{"compound": "orthorhombic Mo₃Fe₂O₁₂", "space_group": "Pbcn", "system": "(100) surface, slab: large", "method": "the study of adsorption in HSE06 (starting from r2SCAN's structures)", "adsorption energy E_ads of NH₃ calculated with the HSE06 hybrid functional [eV]": -1.05}
{"compound": "orthorhombic FeCuS₂", "space_group": "Pna2₁", "system": "(100) surface, slab: large", "method": "the study of adsorption in HSE06 (starting from r2SCAN's structures)", "adsorption energy E_ads of NH₃ calculated with the HSE06 hybrid functional [eV]": -1.34}
{"compound": "bixbyite In₂O₃", "space_group": "Ia3̄", "system": "(111) surface, slab: large", "method": "the study of adsorption in HSE06 (starting from r2SCAN's structures)", "adsorption energy E_ads of NH₃ calculated with the HSE06 hybrid functional [eV]": -0.83}